Simulation summary

formula, case, method, remark, "energy of the transition state less that on the clean surface, both relative to the gas [eV]"
reaction Ru(EtCp)(dmpd)* → Ru(EtCp)* + dmpd* on Ru(0001) precovered with 7.5 CO per nm², "1.59 nm² cell, dmpd: 2,4-dimethylpentadienyl", r2SCAN+rVV10//rev-vdW-DF2, "the same calculation in rev-vdW-DF2 missed its lab check on clean surfaces' barriers; the barrier may be too high, as the path starts above the reactants' lowest state; DFT didn't follow the whole path; the clean surface's value is doubtful", 0.48